Calculated properties

Crystal	Space group	Case	Theory	Remark	Energy per atom referenced to the P31c structure [meV per atom]
β-Si3N4	P63/m	started as P63	SevenNet-0 (machine-learned potential)	-	-4.23
spinel Ge$_{3}$N$_{4}$	-	-	SevenNet-l3i5 (machine-learned potential)	-	111.2
Sn$_{3}$N$_{4}$	I$\bar{4}$3d	-	DFT (r2SCAN)	doubtful: it includes the strain energy of another functional's geometry	11.52